We ran r²SCAN on Hf₄CoGa (P4/mcc) and found that its nearest-neighbour Hf–Co distance is 2.67 Å and its closest Ga–Ga contact distance is 2.70 Å.